Simulation summary

DFT (r2SCAN) run on tetragonal LaFeNi8Zn4 (I4/mcm, #140) finished: largest atomic moment = 2.85 μB, magnetisation = 0.31 T, size of the spin polarisation at Fermi level = 41 %, lead of parallel spins over the best other order = 8.6 meV per magnetic atom
DFT-PBE run on tetragonal Cs5GdS4 (P-421c, #114) finished: largest atomic moment = 6.91 μB, magnetisation = 0.16 T, lead of parallel spins over the best other order = 0.0 meV per magnetic atom